Calculated properties

Compound, Symmetry, Theory, Result
orthorhombic La₃BiO₄Br₄, "Pmm2, No. 25", r²SCAN+rVV10, heat of formation -2.82 eV atom⁻¹
orthorhombic TNSe, -, HSE06 hybrid DFT, computed energy gap 0.00 eV
orthorhombic Ca₂Au₃Ga₄, "Cmce, No. 64", r2SCAN meta-GGA, resistivity–mean free path product along the worst axis 24.0 ×10⁻¹⁶ Ω m²
cubic Ca₁₂Ag₆In, "Im3̄, No. 204", r2SCAN meta-GGA, bulk modulus 29 GPa